DFT results

## amorphous InGaZnO4 with a low mass density of 5.53 g cm⁻³, In atom (neighbours O at 2.05, 2.18, 2.20 and 2.31 Å; nearest metal Zn at 3.04 Å; 1.93 Å from the defect) with the most spin in its sphere at an O vacancy with one H 2.4 Å away (charge 0; as H on metal; the missing O was bonded to 2 In and 1 Zn; the metals nearest to the vacant site are In at 1.9 Å, In at 2.3 Å, Zn at 2.4 Å, In at 3.2 Å and Zn at 3.3 Å)
DFT (r2SCAN) results
remark: a learned potential made the glass; this form is never the stable one in HSE06
s contribution to the local spin moment in the PAW sphere: 0.150 electrons
l = 1 projected spin population in the atom's PAW augmentation sphere: 0.100 electrons
d spin density integrated over the atom's PAW sphere: 0.003 electrons